Simulation summary

Crystal & Space group & Case & Method & Remark & Result \\
\hline
MgMnTe2 & I-42d & temperature: 300 & DFT (r2SCAN) & without scattering by spins & LTC in the direction of easiest heat flow at 300 K from the phonon Boltzmann equation at the r2SCAN level 12.36 W m-1 K-1; isotope-pure κph at T = 300 K, averaged over directions (BTE, r2SCAN) 12.61 W m-1 K-1; κL along a at 300 K (BTE, r2SCAN) 12.36 W m-1 K-1; lattice contribution to the thermal conductivity along b at 300 K (Boltzmann transport, r2SCAN meta-GGA) 12.36 W m-1 K-1; c-axis lattice thermal conductivity at 300 K from the Boltzmann transport equation with r2SCAN 12.05 W m-1 K-1 \\
Zn2Ge2As3P & C2 & - & DFT (r2SCAN) & - & LTC in the direction of easiest heat flow at 300 K from the phonon Boltzmann equation at the r2SCAN level 19.67 W m-1 K-1 \\
ZnAlON & Pna21 & temperature: 300 & DFT (r2SCAN) & - & LTC in the direction of easiest heat flow at 300 K from the phonon Boltzmann equation at the r2SCAN level 20.00 W m-1 K-1; isotope-pure κph at T = 300 K, averaged over directions (BTE, r2SCAN) 17.39 W m-1 K-1; four-phonon contribution to the total scattering rate of heat-carrying phonons at 300 K (BTE, r2SCAN) 7.7 %; phonon mean-free-path at a normalised accumulated thermal conductivity of 0.5 at 300 K (Peierls–Boltzmann equation, r²SCAN) 201.5 nm; κL along a at 300 K (BTE, r2SCAN) 15.20 W m-1 K-1; lattice contribution to the thermal conductivity along b at 300 K (Boltzmann transport, r2SCAN meta-GGA) 15.98 W m-1 K-1 \\
CaMg2As2 & P-3m1 & - & DFT (r2SCAN) & - & LTC in the direction of easiest heat flow at 300 K from the phonon Boltzmann equation at the r2SCAN level 7.32 W m-1 K-1 \\
cadmium diarsenide & I4_122 & - & DFT (r2SCAN) & - & LTC in the direction of easiest heat flow at 300 K from the phonon Boltzmann equation at the r2SCAN level 4.97 W m-1 K-1; r2SCAN isotope effect P = (κ_pure − κ_nat)/κ_nat on the lattice thermal conductivity at 300 K 0.7 % \\
KDyO2 & R-3m & - & DFT (r2SCAN) & - & LTC in the direction of easiest heat flow at 300 K from the phonon Boltzmann equation at the r2SCAN level 11.82 W m-1 K-1 \\
CuGa2AsS2 & I-4m2 & - & DFT (r2SCAN) & - & LTC in the direction of easiest heat flow at 300 K from the phonon Boltzmann equation at the r2SCAN level 11.43 W m-1 K-1 \\
Zn2SiSe4 & I-4 & temperature: 300 & r²SCAN+rVV10 & - & LTC in the direction of easiest heat flow at 300 K from the phonon Boltzmann equation at the r2SCAN level 7.95 W m-1 K-1; isotope-pure κph at T = 300 K, averaged over directions (BTE, r2SCAN) 7.68 W m-1 K-1; four-phonon contribution to the total scattering rate of heat-carrying phonons at 300 K (BTE, r2SCAN) 7.0 %; phonon mean-free-path at a normalised accumulated thermal conductivity of 0.5 at 300 K (Peierls–Boltzmann equation, r²SCAN) 95.4 nm; κL along a at 300 K (BTE, r2SCAN) 7.95 W m-1 K-1; lattice contribution to the thermal conductivity along b at 300 K (Boltzmann transport, r2SCAN meta-GGA) 7.95 W m-1 K-1 \\
Ga4SnSb2Te & I-42m & - & DFT (r2SCAN) & - & LTC in the direction of easiest heat flow at 300 K from the phonon Boltzmann equation at the r2SCAN level 14.06 W m-1 K-1 \\
orthorhombic perovskite yttrium scandate & - & - & DFT (r2SCAN) & - & LTC in the direction of easiest heat flow at 300 K from the phonon Boltzmann equation at the r2SCAN level 3.59 W m-1 K-1 \\
LuInO3 & P63cm & - & DFT (r2SCAN) & - & LTC in the direction of easiest heat flow at 300 K from the phonon Boltzmann equation at the r2SCAN level 10.70 W m-1 K-1; r2SCAN isotope effect P = (κ_pure − κ_nat)/κ_nat on the lattice thermal conductivity at 300 K 0.22 % \\
Cd2Si2As3P & C2 & - & DFT (r2SCAN) & - & LTC in the direction of easiest heat flow at 300 K from the phonon Boltzmann equation at the r2SCAN level 9.25 W m-1 K-1 \\
silicon monosulfide & Cmc2_1 & - & r²SCAN+D4 & - & LTC in the direction of easiest heat flow at 300 K from the phonon Boltzmann equation at the r2SCAN level 16.13 W m-1 K-1; increase in lattice thermal conductivity on isotopic purification at 300 K (dispersion-corrected r2SCAN) 1.2 % \\
AgCuZnSnTe4 & I-4 & temperature: 300 & r²SCAN+rVV10 & - & LTC in the direction of easiest heat flow at 300 K from the phonon Boltzmann equation at the r2SCAN level 3.57 W m-1 K-1; isotope-pure κph at T = 300 K, averaged over directions (BTE, r2SCAN) 3.45 W m-1 K-1; r2SCAN+rVV10 four-phonon scattering fraction for heat-carrying modes at 300 K 20.9 %; phonon mean-free-path at a normalised accumulated thermal conductivity of 0.5 at 300 K (Peierls–Boltzmann equation, r²SCAN) 126.6 nm; κL along a at 300 K (BTE, r2SCAN) 3.57 W m-1 K-1; lattice contribution to the thermal conductivity along b at 300 K (Boltzmann transport, r2SCAN meta-GGA) 3.57 W m-1 K-1 \\
δ-aluminum oxyhydroxide & Pmn2_1 & - & DFT (r2SCAN) & - & LTC in the direction of easiest heat flow at 300 K from the phonon Boltzmann equation at the r2SCAN level 40.26 W m-1 K-1 \\
chalcopyrite magnesium germanium phosphide & - & - & DFT (r2SCAN) & - & LTC in the direction of easiest heat flow at 300 K from the phonon Boltzmann equation at the r2SCAN level 25.80 W m-1 K-1 \\
BaAu2SiS4 & I222 & - & r²SCAN+rVV10 & - & LTC in the direction of easiest heat flow at 300 K from the phonon Boltzmann equation at the r2SCAN level 2.69 W m-1 K-1 \\
YAl3N4 & Cm & - & DFT (r2SCAN) & - & LTC in the direction of easiest heat flow at 300 K from the phonon Boltzmann equation at the r2SCAN level 44.30 W m-1 K-1 \\
Ga4AlSb5 & Imm2 & - & r²SCAN+rVV10 & - & LTC in the direction of easiest heat flow at 300 K from the phonon Boltzmann equation at the r2SCAN level 35.52 W m-1 K-1 \\
KTa3O8 & P2_1/c & - & DFT (r2SCAN) & - & LTC in the direction of easiest heat flow at 300 K from the phonon Boltzmann equation at the r2SCAN level 3.16 W m-1 K-1 \\
magnesium chromate & Cmcm & - & DFT (r2SCAN) & - & LTC in the direction of easiest heat flow at 300 K from the phonon Boltzmann equation at the r2SCAN level 13.30 W m-1 K-1; r2SCAN isotope effect P = (κ_pure − κ_nat)/κ_nat on the lattice thermal conductivity at 300 K 1.01 % \\
BaGa2B2O7 & Cmcm & - & DFT (r2SCAN) & - & LTC in the direction of easiest heat flow at 300 K from the phonon Boltzmann equation at the r2SCAN level 4.77 W m-1 K-1 \\
CaCd2Sb2 & P-3m1 & - & DFT (r2SCAN) & - & LTC in the direction of easiest heat flow at 300 K from the phonon Boltzmann equation at the r2SCAN level 2.13 W m-1 K-1; r2SCAN isotope effect P = (κ_pure − κ_nat)/κ_nat on the lattice thermal conductivity at 300 K 0.41 % \\
Mg2ZnSe2S & Cmc21 & - & DFT (r2SCAN) & - & LTC in the direction of easiest heat flow at 300 K from the phonon Boltzmann equation at the r2SCAN level 11.11 W m-1 K-1 \\
AgCuTiTe3 & C2/m & - & DFT (r2SCAN) & - & LTC in the direction of easiest heat flow at 300 K from the phonon Boltzmann equation at the r2SCAN level 1.95 W m-1 K-1 \\
half-Heusler NbCoSn & - & - & DFT (r2SCAN) & - & LTC in the direction of easiest heat flow at 300 K from the phonon Boltzmann equation at the r2SCAN level 22.62 W m-1 K-1 \\
Zn2TeSe & R3m & - & r²SCAN+rVV10 & - & LTC in the direction of easiest heat flow at 300 K from the phonon Boltzmann equation at the r2SCAN level 12.24 W m-1 K-1 \\
alpha-lanthanum sulfide & - & - & DFT (r2SCAN) & - & LTC in the direction of easiest heat flow at 300 K from the phonon Boltzmann equation at the r2SCAN level 3.37 W m-1 K-1 \\
orthorhombic Sr2Ge & Pnma & - & DFT (r2SCAN) & - & LTC in the direction of easiest heat flow at 300 K from the phonon Boltzmann equation at the r2SCAN level 1.26 W m-1 K-1; r2SCAN isotope effect P = (κ_pure − κ_nat)/κ_nat on the lattice thermal conductivity at 300 K 0.8 % \\
magnesium selenite & R-3 & - & DFT (r2SCAN) & - & LTC in the direction of easiest heat flow at 300 K from the phonon Boltzmann equation at the r2SCAN level 3.18 W m-1 K-1 \\
Al2SiS & I-42d & - & DFT (r2SCAN) & - & LTC in the direction of easiest heat flow at 300 K from the phonon Boltzmann equation at the r2SCAN level 24.17 W m-1 K-1 \\
Sr5Bi2O2 & P4/mmm & - & DFT (r2SCAN) & - & LTC in the direction of easiest heat flow at 300 K from the phonon Boltzmann equation at the r2SCAN level 2.27 W m-1 K-1 \\